{"compound": "amorphous In-Ga-Zn oxide (In:Ga:Zn = 1:1:4)", "system": "Zn atom (bonded to 4 O; 2.85 Å from the defect) at an O vacancy (charge +2; the missing O was bonded to 1 In, 1 Ga and 2 Zn; nearest metals Zn at 2.6 Å, In at 2.6 Å, Ga at 2.7 Å, Zn at 2.8 Å and Ga at 3.2 Å)", "method": "HSE06 on r2SCAN geometries", "remark": "such values missed their lab check; a learned potential made the glass", "quadrupole coupling C_Q of ⁶⁷Zn [MHz]": -25.1}